## (110) Mg₂RhAu surface (P4/mmm, #123), 9.1 Å slab
MS-B86bl results
density of states within about 0.2 eV of the Fermi level: 0.402 states/eV per atom

## ordered Sn₁.₅Si₀.₅GeN₄ (Cm, #8)
hybrid DFT (HSE06) results
electron effective mass: 0.20 m_e

## TiTaFeCo (F4̄3m, #216)
r2SCAN+rVV10 results
volume: 13.7 Å³/atom

## (101̄1) YScO₃ surface (R3̄, #148), 18.2 Å slab
DFT (PBEsol) results
surface energy: 1.72 J/m2

## EuF3 (Pnma), (100) surface, 9.9 Å film
DFT (r2SCAN) results
largest spin moment on one atom: 5.970 μB

## Ta₂ZnBr₂Cl₄ (C2/m, #12)
vdW-DF2 results
remark: doubtful: the average over energy may be far from the value at the Fermi level itself, and can even change the other way
density of states within about 0.4 eV of the Fermi level: 0.317 states/eV per atom

## Y5TiN6 (C2/m)
DFT (PBEsol) results
density of states within about 0.4 eV of the Fermi level: 0.155 states/eV per atom
shear modulus (Hill average): 136.4 GPa
Young's modulus (Hill average): 328.5 GPa
Poisson's ratio (Hill average): 0.204
longitudinal speed of sound in a polycrystal: 7.825 km/s
transverse speed of sound in a polycrystal: 4.771 km/s

## Fe₂Si (P6̄2m, #189), Os-on-Fe substitution (Os_Fe) (13-fold site), 1 in every 18 substituted
r2SCAN+rVV10 results
remark: doubtful: it includes the strain energy of another functional's geometry
substitution energy: 0.29 eV

## Co₂Ni₅Ir (I4/mmm, #139)
PET-OMat-S (machine-learned potential) results
volume: 11.4 Å³/atom

## ordered ScAs₀.₂₅Sb₀.₇₅ (Cmmm, #65)
hybrid DFT (HSE06) results
density of states within about 0.4 eV of the Fermi level: 0.122 states/eV per atom

## SrIrCuZn (R3m), (11-20) surface, 8.6 Å film
DFT (r2SCAN) results
density of states within about 0.2 eV of the Fermi level: 0.460 states/eV per atom

## (101̄0) SrSn₂Se₃ surface (P3̄m1, #164), 14.8 Å slab
HSEsol results
calculated band gap: 0.97 eV